Relaxed structures from a DFT study of an ordered monolayer of the alcohol C8H18O (R-OH → RO* + ½ H2, R = octyl) on bare Ag(111)

They can include metastable forms, forms that only their symmetry keeps from distorting, and reference structures, such as a clean host or a free molecule. Many lattices were held, and may come from another functional. Learned potentials proposed many of the starting structures, and made any amorphous part.

A slab (20 Ag, 16 C, 34 H and 2 O atoms), relaxed in rev-vdW-DF2 with the first 10 atoms held:
72
Lattice="-7.2064 2.4964 0 0 -4.9927 0 0 0 36" pbc="T T F"
Ag -2.882 -3.328 1
Ag 0 -3.328 1
Ag -4.324 -0.832 1
Ag -1.441 -0.832 1
Ag -5.765 1.664 1
Ag -1.441 -4.161 3.354
Ag -5.765 -1.664 3.354
Ag -2.883 -1.664 3.354
Ag 0 -1.664 3.354
Ag -4.324 0.832 3.354
Ag -4.332 -2.515 5.736
Ag -1.459 -2.525 5.724
Ag -5.764 -0.041 5.72
Ag -2.903 -0.019 5.73
Ag -0.018 -0.043 5.69
Ag -0.103 -3.344 8.011
Ag -5.786 1.542 8.026
Ag -2.922 -3.306 8.107
Ag -1.412 -0.891 8.059
Ag -4.285 -0.837 8.106
O -5.918 -1.748 9.512
O -2.664 0.04 9.704
C -6.162 -1.711 10.906
H -7.193 0.186 10.989
H -7.077 -2.292 11.139
C -2.682 -0.149 11.113
H -5.43 0.302 11.142
H -5.322 -2.21 11.432
H -3.547 -0.784 11.397
H -1.774 -0.708 11.429
H -3.631 -3.257 11.504
C -6.308 -0.297 11.451
H -1.867 -3.21 11.603
C -2.75 -3.819 11.87
C -6.431 -0.336 12.974
H -0.108 -3.436 13.254
H -0.199 -0.926 13.306
C -2.834 -4.001 13.389
H -5.56 -0.885 13.383
H -5.645 1.638 13.381
H -3.713 0.369 13.641
H -1.956 0.416 13.741
C -6.515 1.02 13.665
H -3.799 -2.113 13.834
H -2.04 -2.052 13.9
C -2.909 -2.683 14.164
C -6.566 0.882 15.185
H -0.23 -2.234 15.47
H -5.677 0.316 15.524
H -0.316 -4.713 15.598
H -5.763 -2.153 15.629
C -2.961 -2.872 15.682
H -3.832 -3.499 15.945
C -6.626 2.214 15.924
H -2.074 -3.448 16.008
H -3.918 -0.987 16.156
H -2.159 -0.926 16.188
C -3.021 -1.56 16.465
C -6.647 2.059 17.444
H -0.303 -1.06 17.737
H -5.751 1.493 17.761
H -0.394 -3.526 17.892
H -5.832 -0.969 17.916
C -3.043 -1.754 17.983
C -6.699 -1.596 18.175
H -3.907 -2.383 18.259
H -2.15 -2.328 18.29
H -3.986 0.146 18.492
H -2.215 0.186 18.538
C -3.092 -0.44 18.759
H -6.71 -1.722 19.269
H -3.119 -0.61 19.847

A slab (20 Ag, 16 C, 34 H and 2 O atoms), relaxed in rev-vdW-DF2 with the first 10 atoms held:
72
Lattice="-7.2064 2.4964 0 0 -4.9927 0 0 0 36" pbc="T T F"
Ag -2.882 -3.328 1
Ag 0 -3.328 1
Ag -4.324 -0.832 1
Ag -1.441 -0.832 1
Ag -5.765 1.664 1
Ag -1.441 -4.161 3.354
Ag -5.765 -1.664 3.354
Ag -2.883 -1.664 3.354
Ag 0 -1.664 3.354
Ag -4.324 0.832 3.354
Ag -4.327 -2.539 5.724
Ag -5.788 -0.042 5.718
Ag -2.895 -0.027 5.709
Ag -0.018 -0.032 5.703
Ag -1.452 -2.529 5.75
Ag -4.263 -0.818 8.017
Ag -5.808 1.547 8.03
Ag -0.091 -3.353 8.083
Ag -2.966 -3.327 8.115
Ag -1.451 -0.923 8.062
O -5.715 -1.695 9.491
O -1.899 0.491 9.739
C -5.84 -1.632 10.9
H -6.858 0.269 10.999
H -3.137 -0.459 11.136
C -2.212 0.155 11.085
H -5.09 0.384 11.11
H -6.726 -2.217 11.207
H -4.955 -2.113 11.365
C -5.962 -0.213 11.439
H -1.4 -0.482 11.499
H -3.241 -3.018 11.594
H -1.487 -2.939 11.76
C -2.361 -3.588 11.947
C -6.047 -0.255 12.965
H -6.913 -0.876 13.263
H -5.158 -0.792 13.349
H -7.05 1.629 13.334
C -2.476 -3.87 13.448
H -5.289 1.731 13.368
H -3.357 0.487 13.652
C -6.14 1.093 13.667
H -1.6 0.531 13.778
H -3.461 -2.02 13.997
H -1.702 -1.937 14.027
C -2.557 -2.591 14.286
C -6.155 0.94 15.186
H -7.009 0.303 15.483
H -5.25 0.383 15.499
H -7.132 -2.181 15.646
H -5.373 -2.089 15.635
C -2.569 -2.827 15.797
C -6.219 -2.732 15.942
H -3.425 -3.471 16.068
H -1.666 -3.4 16.084
H -3.53 -0.963 16.339
H -1.77 -0.887 16.324
C -2.62 -1.533 16.612
C -6.199 2.084 17.46
H -5.288 1.525 17.744
H -7.046 1.444 17.765
H -5.399 -0.941 17.942
H -7.168 -1.027 17.965
C -2.598 -1.756 18.126
C -6.25 -1.584 18.214
H -3.448 -2.399 18.415
H -1.69 -2.324 18.397
H -3.553 0.118 18.71
H -1.781 0.187 18.686
C -2.64 -0.458 18.928
H -6.23 -1.728 19.306
H -2.619 -0.65 20.013

A slab (20 Ag, 16 C, 34 H and 2 O atoms), relaxed in rev-vdW-DF2 with the first 10 atoms held:
72
Lattice="-7.2064 2.4964 0 0 -4.9927 0 0 0 36" pbc="T T F"
Ag -2.882 -3.328 1
Ag 0 -3.328 1
Ag -4.324 -0.832 1
Ag -1.441 -0.832 1
Ag -5.765 1.664 1
Ag -1.441 -4.161 3.354
Ag -5.765 -1.664 3.354
Ag -2.883 -1.664 3.354
Ag 0 -1.664 3.354
Ag -4.324 0.832 3.354
Ag -4.342 -2.528 5.741
Ag -1.456 -2.543 5.718
Ag -5.776 -0.018 5.729
Ag -2.896 -0.038 5.696
Ag 0.001 -0.025 5.716
Ag -1.511 -0.907 8.005
Ag -2.824 -3.348 8.059
Ag -4.338 -0.913 8.062
Ag -7.192 -0.814 8.077
Ag -5.789 1.651 8.103
O -0.232 -0.039 9.612
O -4.13 0.735 9.643
C -0.096 -0.463 10.963
C -3.812 0.505 11.01
H -6.808 1.039 10.992
H -2.038 -3.258 11.091
H -3.252 -0.449 11.103
H -5.52 -1.82 11.266
H -1.101 -0.591 11.415
H -3.529 -2.425 11.587
H -4.754 0.381 11.581
C -2.982 -3.382 11.659
C -6.49 -1.967 11.775
H -7.006 -0.988 11.759
C -2.696 -3.722 13.126
C -6.276 -2.428 13.216
H -2.139 0.317 13.168
H -5.735 1.6 13.213
H -0.955 -2.459 13.426
H -4.535 -1.206 13.598
H -3.654 1.076 13.644
H -0.049 -0.139 13.687
C -1.921 -2.67 13.922
H -2.479 -1.716 13.924
C -5.509 -1.425 14.074
H -6.057 -0.465 14.095
H -1.115 -4.076 15.35
C -1.674 -3.121 15.365
H -4.727 -2.87 15.476
C -5.28 -1.912 15.504
H -2.644 -3.354 15.843
H -7.15 0.614 15.764
H -3.548 -0.682 15.901
H -6.255 -2.142 15.972
C -0.916 -2.118 16.235
H -1.472 -1.162 16.274
C -4.52 -0.915 16.376
H -5.075 0.041 16.41
H -0.138 -3.591 17.604
C -0.679 -2.629 17.658
H -3.739 -2.381 17.748
C -4.279 -1.419 17.8
H -1.65 -2.856 18.133
H -6.134 1.095 18.079
H -2.541 -0.162 18.182
H -5.248 -1.642 18.281
C -7.102 0.841 18.537
H -0.448 -0.714 18.684
C -3.493 -0.435 18.664
H -4.06 0.495 18.826
H -6.899 0.415 19.533
H -3.258 -0.859 19.654

A slab (12 Ag, 8 C, 17 H and 1 O atoms), relaxed in rev-vdW-DF2 with the first 6 atoms held:
38
Lattice="-4.3238 2.4964 0 0 -4.9927 0 0 0 36" pbc="T T F"
Ag 0 -3.328 1
Ag -1.441 -0.832 1
Ag -2.882 1.664 1
Ag -2.883 -1.664 3.354
Ag 0 -1.664 3.354
Ag -1.441 0.832 3.354
Ag -1.432 -2.497 5.738
Ag -2.876 0.014 5.734
Ag -0.01 -0.008 5.735
Ag -0.056 -3.294 8.063
Ag -1.385 -0.796 8.1
Ag -2.882 1.593 8.083
O -2.926 -1.684 9.605
H -0.031 -2.373 10.903
C -3.277 -1.734 10.981
H -4.163 -2.392 11.107
H -2.69 0.278 11.508
H -2.447 -2.197 11.558
C -3.596 -0.359 11.555
H -0.711 -3.581 12.991
H -0.837 -1.05 12.984
C -4.125 -0.453 12.988
C -0.129 -1.604 13.631
H -3.388 -0.987 13.62
H -3.537 1.514 13.68
H -1.65 -2.357 14.969
C -0.728 -1.746 15.03
H -1.744 0.165 15.062
H -0.032 -2.321 15.67
C -1.05 -0.414 15.703
H -0.127 -4.798 15.77
H -2.588 -1.166 17.024
C -1.659 -0.569 17.097
H -2.66 1.368 17.167
H -0.97 -1.158 17.731
C -1.959 0.768 17.771
H -1.04 -3.629 17.893
H -2.406 0.632 18.769

A slab (12 Ag, 8 C, 17 H and 1 O atoms), relaxed in rev-vdW-DF2 with the first 6 atoms held:
38
Lattice="-4.3238 2.4964 0 0 -4.9927 0 0 0 36" pbc="T T F"
Ag 0 -3.328 1
Ag -1.441 -0.832 1
Ag -2.882 1.664 1
Ag -2.883 -1.664 3.354
Ag 0 -1.664 3.354
Ag -1.441 0.832 3.354
Ag -4.32 -2.482 5.733
Ag -1.451 -2.508 5.735
Ag -2.878 -0.004 5.738
Ag -0.003 -3.394 8.098
Ag -2.825 -3.293 8.096
Ag -1.496 -0.8 8.053
O -0.022 -1.629 9.617
H -3.511 -1.979 10.905
C -0.231 -1.358 10.998
H -1.25 -0.942 11.143
H -2.525 -3.326 11.518
C -3.536 -2.873 11.563
H -0.19 -2.309 11.572
H -0.562 -4.478 12.991
C -3.886 -2.458 12.994
H -2.74 -0.622 12.987
C -2.885 -1.503 13.642
H -3.987 1.631 13.628
H -1.895 -1.995 13.711
H -4.312 -0.536 14.944
C -3.327 -1.035 15.028
H -2.167 0.794 15.054
H -3.493 -1.915 15.678
C -2.34 -0.086 15.705
H -1.356 -0.585 15.798
H -3.775 0.902 16.985
C -2.801 0.386 17.084
H -1.607 -2.782 17.16
H -2.991 -0.495 17.724
C -1.798 -3.681 17.768
H -0.83 -4.189 17.915
H -2.156 -3.351 18.756

A slab (12 Ag, 8 C, 17 H and 1 O atoms), relaxed in rev-vdW-DF2 with the first 6 atoms held:
38
Lattice="-4.3238 2.4964 0 0 -4.9927 0 0 0 36" pbc="T T F"
Ag 0 -3.328 1
Ag -1.441 -0.832 1
Ag -2.882 1.664 1
Ag -2.883 -1.664 3.354
Ag 0 -1.664 3.354
Ag -1.441 0.832 3.354
Ag -1.427 -2.498 5.737
Ag -2.882 0.007 5.741
Ag -0.016 -0.003 5.733
Ag -0.064 -3.298 8.096
Ag -1.39 -0.802 8.103
Ag -2.889 1.604 8.055
O -2.916 -1.703 9.624
H -0.886 0.41 10.892
C -3.063 -2.033 11
H -2.91 -3.123 11.139
H -0.228 -3.048 11.504
C -0.107 -4.148 11.554
H -2.27 -1.523 11.589
C -0.295 -4.657 12.985
H -0.212 -0.769 12.984
H -2.459 0.422 12.983
H -3.784 -1.798 13.618
C -1.619 0.731 13.636
H -1.682 -3.158 13.709
H -1.748 -0.992 14.932
C -1.801 0.112 15.021
H -3.963 0.22 15.06
H -0.949 0.4 15.667
C -3.109 0.498 15.708
H -3.157 1.6 15.811
H -3.264 -1.249 16.972
C -3.286 -0.148 17.083
H -1.136 -2.482 17.173
H -2.419 0.109 17.719
C -0.253 -2.223 17.781
H -0.275 -1.133 17.943
H -0.366 -2.71 18.762

A slab (28 Ag, 16 C, 34 H and 2 O atoms), relaxed in rev-vdW-DF2 with the first 14 atoms held:
80
Lattice="-10.089 -2.4964 0 0 -4.9927 0 0 0 36" pbc="T T F"
Ag -7.206 -5.825 1
Ag -4.324 -5.825 1
Ag -8.648 -3.328 1
Ag -5.765 -3.328 1
Ag -2.882 -3.328 1
Ag 0 -3.328 1
Ag -1.441 -0.832 1
Ag -8.648 -6.657 3.354
Ag -7.206 -4.161 3.354
Ag -4.324 -4.161 3.354
Ag -1.441 -4.161 3.354
Ag -5.765 -1.664 3.354
Ag -2.883 -1.664 3.354
Ag 0 -1.664 3.354
Ag -8.668 -5.008 5.731
Ag -5.791 -5.004 5.731
Ag -2.915 -5.016 5.723
Ag -7.227 -2.505 5.747
Ag -4.371 -2.505 5.733
Ag -1.461 -2.508 5.707
Ag -0.032 -0.026 5.711
Ag -2.919 -3.351 8.042
Ag -0.039 -3.308 8.018
Ag -7.278 -5.878 8.11
Ag -4.315 -5.866 8.124
Ag -8.629 -3.381 8.088
Ag -5.772 -3.307 8.104
Ag -1.541 -0.878 8.089
O -0.054 -4.973 9.6
O -5.819 -4.997 9.677
H -1.199 -2.762 10.51
H -2.256 -4.133 10.925
C -0.147 -4.579 10.957
H -6.835 -2.971 11.028
C -5.761 -4.83 11.087
C -1.309 -3.624 11.203
H -9.291 -6.576 11.257
H -7.855 -4.386 11.361
H -4.777 -4.394 11.366
H -5.826 -5.824 11.582
C -6.876 -3.921 11.6
H -0.259 -0.488 11.596
H -2.469 -1.295 12.182
C -1.376 -3.113 12.639
H -3.493 -2.646 12.679
H -0.419 -2.612 12.888
C -2.529 -2.143 12.893
H -7.881 -6.767 12.986
C -6.778 -3.627 13.102
H -1.457 -3.969 13.337
H -5.794 -3.164 13.316
H -8.871 -3.177 13.398
C -7.891 -2.701 13.594
H -6.801 -4.576 13.672
H -3.647 -4.793 13.95
C -2.53 -1.617 14.328
H -4.643 -1.167 14.457
H -1.564 -1.108 14.526
C -3.676 -5.653 14.648
H -8.963 -5.49 14.829
H -2.562 -2.473 15.03
C -7.816 -2.315 15.072
H -9.928 -6.895 15.289
H -6.849 -1.814 15.277
C -8.964 -6.384 15.485
H -7.826 -3.226 15.7
H -4.782 -3.312 15.766
C -3.642 -5.145 16.091
H -5.767 -4.7 16.27
H -2.676 -4.636 16.27
C -4.796 -4.2 16.42
H -0.014 -1.624 16.655
H -3.66 -1.019 16.779
C -8.92 -5.932 16.944
H -7.962 -5.413 17.135
H -0.963 -3.031 17.181
C -10.086 -5.01 17.306
H -4.756 -3.851 17.464
H -8.924 -6.819 17.604
H -10.025 -4.662 18.35

A slab (28 Ag, 16 C, 34 H and 2 O atoms), relaxed in rev-vdW-DF2 with the first 14 atoms held:
80
Lattice="-5.7651 -4.9927 0 1.4413 -7.4891 0 0 0 36" pbc="T T F"
Ag -4.324 -10.818 1
Ag -2.882 -8.321 1
Ag 0 -8.321 1
Ag -4.324 -5.825 1
Ag -1.441 -5.825 1
Ag -2.882 -3.328 1
Ag 0 -3.328 1
Ag -4.324 -9.153 3.354
Ag -1.441 -9.153 3.354
Ag -2.883 -6.657 3.354
Ag 0 -6.657 3.354
Ag -4.324 -4.161 3.354
Ag -1.441 -4.161 3.354
Ag 0 -1.664 3.354
Ag -2.9 -9.961 5.696
Ag -4.346 -7.482 5.735
Ag -1.464 -7.477 5.719
Ag 1.42 -7.494 5.726
Ag -2.915 -4.993 5.706
Ag -0.038 -4.968 5.714
Ag -1.455 -2.481 5.711
Ag -4.349 -10.801 8.042
Ag -2.959 -3.352 7.984
Ag -2.916 -8.374 8.081
Ag -0.027 -8.246 8.083
Ag -4.413 -5.777 8.095
Ag -1.382 -5.769 8.054
Ag 0.025 -3.334 8.105
O -2.837 -6.599 9.579
O -1.595 -2.505 9.588
H -3.72 -3.747 10.619
H -2.564 -9.485 10.662
C -2.783 -6.572 11.002
C -1.952 -2.572 10.96
C -2.002 -10.304 11.156
H -4.482 -7.869 11.232
H -4.874 -6.145 11.23
H -2.441 -5.571 11.342
H -2.026 -7.305 11.358
H -1.38 -3.39 11.448
H -1.661 -1.627 11.465
C -4.143 -6.885 11.613
H -4.158 -11.657 12.264
H -4.506 -9.925 12.285
C -2.422 -10.414 12.62
C -3.913 -10.713 12.789
H -2.171 -9.474 13.15
C -4.142 -6.883 13.145
H -3.27 -3.718 13.115
H -0.12 -3.145 13.329
H -0.471 -1.418 13.334
H -3.42 -7.634 13.517
H -3.779 -5.905 13.514
C 0.237 -2.175 13.723
H -0.32 -7.067 13.946
H -0.663 -5.334 13.958
C -4.336 -10.816 14.253
C -0.057 -6.118 14.455
H -3.737 -11.603 14.751
H -4.079 -9.872 14.773
C 0.13 -2.199 15.247
H -1.636 -3.446 15.257
H -1.976 -1.716 15.261
H -4.954 -7.959 15.665
H -2.22 -7.454 15.68
H -5.298 -6.225 15.667
H -2.56 -5.712 15.699
C -1.305 -2.484 15.695
C -0.448 -6.206 15.931
C -1.931 -6.498 16.149
H 0.162 -6.989 16.419
H -0.178 -5.257 16.431
H -2.196 -9.526 17.187
H -2.184 -6.559 17.22
H -3.298 -3.782 17.179
C -1.511 -2.528 17.208
H -0.852 -3.3 17.646
C -2.965 -2.813 17.589
H -1.19 -1.567 17.651
H -3.104 -2.845 18.68

A slab (28 Ag, 16 C, 34 H and 2 O atoms), relaxed in rev-vdW-DF2 with the first 14 atoms held:
80
Lattice="-10.089 -2.4964 0 0 -4.9927 0 0 0 36" pbc="T T F"
Ag -7.206 -5.825 1
Ag -4.324 -5.825 1
Ag -8.648 -3.328 1
Ag -5.765 -3.328 1
Ag -2.882 -3.328 1
Ag 0 -3.328 1
Ag -1.441 -0.832 1
Ag -8.648 -6.657 3.354
Ag -7.206 -4.161 3.354
Ag -4.324 -4.161 3.354
Ag -1.441 -4.161 3.354
Ag -5.765 -1.664 3.354
Ag -2.883 -1.664 3.354
Ag 0 -1.664 3.354
Ag -8.669 -5.007 5.738
Ag -5.799 -5.007 5.729
Ag -2.927 -5.019 5.691
Ag -0.016 -4.996 5.732
Ag -4.373 -2.509 5.724
Ag -1.456 -2.523 5.694
Ag -7.248 -2.516 5.773
Ag -2.894 -3.353 8.033
Ag -1.502 -0.837 8.002
Ag -7.283 -5.886 8.107
Ag -4.277 -5.877 8.092
Ag -0.062 -3.371 8.106
Ag -8.678 -3.321 8.135
Ag -5.773 -3.321 8.086
O -5.762 -5.049 9.618
O -9.488 -4.513 9.843
H -1.4 -1.476 10.247
H -9.991 -6.952 10.576
C -0.391 -1.557 10.746
H -4.515 -3.078 10.789
C -5.596 -4.913 11.024
H -3.476 -4.509 10.967
C -4.398 -4.027 11.355
C -0.067 -0.211 11.38
H -5.467 -5.918 11.482
H -6.517 -4.472 11.455
H -0.526 -2.32 11.54
H -8.055 -3.045 11.763
H -0.965 -4.873 11.939
H -8.415 -5.633 12.243
C -8.957 -2.732 12.324
H -3.171 -1.871 12.458
C -4.245 -3.708 12.842
H -2.13 -3.25 12.822
C -8.7 -6.381 13.005
H -9.13 -3.503 13.096
C -3.077 -2.759 13.117
H -5.182 -3.249 13.212
H -4.113 -4.642 13.423
H -9.648 -6.02 13.453
H -6.68 -1.796 13.668
C -7.643 -6.458 14.105
H -1.865 -0.493 14.128
H -7.033 -4.383 14.165
C -2.979 -2.297 14.569
H -0.856 -1.87 14.576
H -7.934 -2.25 14.826
C -1.803 -1.353 14.824
C -7.423 -5.148 14.859
H -3.921 -1.79 14.852
H -8.4 -4.766 15.217
H -2.898 -3.177 15.236
H -5.519 -5.719 15.701
H -0.544 -4.05 15.8
C -6.477 -5.291 16.051
H -5.728 -3.245 16.102
H -9.676 -2.951 16.338
C -1.734 -0.83 16.259
H -2.671 -5.285 16.494
C -0.535 -4.906 16.497
H -6.896 -6.027 16.76
C -6.203 -3.975 16.774
H -1.691 -1.686 16.958
H -7.138 -3.525 17.147
H -0.522 -4.505 17.522
H -5.537 -4.12 17.64
